With r2SCAN, we obtain for TiNi5Sb [P4/mmm] a ΔEf of -0.24 eV atom⁻¹.
Calculations on BaCaZnTe3 [No. 63] (shear strain of +2.25% between the [001] and [100] directions) with DD-PBE0 yield a calculated band gap of 2.22 eV.
Calculations on scandium disilicide [No. 63] with r2SCAN yield a DOS near EF (about ±0.2 eV) of 0.351 states/eV per atom, a direction-averaged ωp of 5.444 eV and a mean ρ0 × λ over crystal directions of 12.78 10⁻¹⁶ Ω m².
Calculations on BiSbOS2 [P4/nmm] with HSE06+D3(BJ) yield a ΔEf of -0.73 eV atom⁻¹.
Calculations on SrAg2Al3 [No. 191] with BEEF-vdW yield a V/N of 20.8 Å^3/atom.
Calculations on Hf2CS [No. 160] with WC (remark: doubtful: the average over energy may be far from the value at the Fermi level itself, and can even change the other way) yield a DOS near EF (about ±0.2 eV) of 0.110 states/eV per atom.
With PET-OMat-S (machine-learned potential), we obtain for LaPdAs [No. 216] (remark: without LO-TO splitting) a highest phonon wavenumber at q = 0 (without LO–TO splitting) of 145 cm-1.
Calculations on InZn2 [No. 139] with AM05 yield a V/N of 17.4 Å^3/atom.
Calculations on MgAgAs-type TiPtGe with TPSS yield a V/N of 17.7 Å^3/atom.
With r2SCAN, we obtain for Zn3CdO2SeS [No. 1] a mean interatomic distance between selenium and its 4 nearest neighbouring atoms of 2.476 Å.
Calculations on Zn5OSe4 [I-4m2] with PBEsol yield an effective mass of electrons of 0.09 m₀.
With r²SCAN+SOC, we obtain for TaV3Ge2C2 [No. 156] a ΔEf of -0.55 eV atom⁻¹.